NiCu2Zn [P4/mmm, no. 123]; r²SCAN; wavelength of the reflectance dip 670 nm; reflectance at the local minimum of the reflection spectrum 62 %
ScCuIn [P-62m]; r²SCAN; wavelength of the reflectance dip 410 nm; reflectance at the local minimum of the reflection spectrum 40 %
Zr2Pt2Zn15 [R-3m, no. 166]; r²SCAN; wavelength of the reflectance dip 450 nm; reflectance at the local minimum of the reflection spectrum 43 %
CaZrRh [P4/nmm, no. 129]; r²SCAN; wavelength of the reflectance dip 570 nm; reflectance at the local minimum of the reflection spectrum 34 %
MoPd3 [Pmmn, no. 59]; r²SCAN; wavelength of the reflectance dip 700 nm; reflectance at the local minimum of the reflection spectrum 63 %
Zr3NiRhIrAl3 [P-6, no. 174]; r²SCAN; wavelength of the reflectance dip 620 nm; reflectance at the local minimum of the reflection spectrum 54 %
Sr2PtAu [Amm2, no. 38]; r²SCAN; wavelength of the reflectance dip 500 nm; reflectance at the local minimum of the reflection spectrum 39 %
ScGaAl [P63/mmc]; r²SCAN; wavelength of the reflectance dip 500 nm; reflectance at the local minimum of the reflection spectrum 47 %
Y3Pd2AuIn3 [P-62m, no. 189]; r²SCAN; wavelength of the reflectance dip 410 nm; reflectance at the local minimum of the reflection spectrum 44 %
Ti3PdO [I4/mcm]; r²SCAN; wavelength of the reflectance dip 560 nm; reflectance at the local minimum of the reflection spectrum 48 %
La5Ir3Ga2 [I2_13, no. 199]; r²SCAN; wavelength of the reflectance dip 560 nm; reflectance at the local minimum of the reflection spectrum 46 %
La5NS4 [R-3m, no. 166]; r²SCAN; wavelength of the reflectance dip 530 nm; reflectance at the local minimum of the reflection spectrum 10 %
AgAuSb [F-43m, no. 216]; r²SCAN; wavelength of the reflectance dip 590 nm; reflectance at the local minimum of the reflection spectrum 29 %
NiCuSn [P4_2/mmc, no. 131]; r²SCAN; wavelength of the reflectance dip 580 nm; reflectance at the local minimum of the reflection spectrum 42 %
Hf3C2N [Immm, no. 71]; r²SCAN; wavelength of the reflectance dip 570 nm; reflectance at the local minimum of the reflection spectrum 25 %
YPt2Ga2 [I4/mmm]; r²SCAN; wavelength of the reflectance dip 470 nm; reflectance at the local minimum of the reflection spectrum 33 %